DFT (PBEsol) run on ZrNbMo (Imma, orthorhombic) finished: formation energy = -0.07 eV/atom